Computed values

## In2AlBSb4 in P1, neutral B vacancy, 32-atom cell
PBEsol results
density of states within about 0.4 eV of the Fermi level: 0.185 states/eV per atom

## GaZr$_{3}$C$_{2}$ in P6$_{3}$/mmc, neutral zirconium self-interstitial, periodic cell with 36 atoms
HSE06 results
density of states within about 0.4 eV of the Fermi level: 0.186 states/eV per atom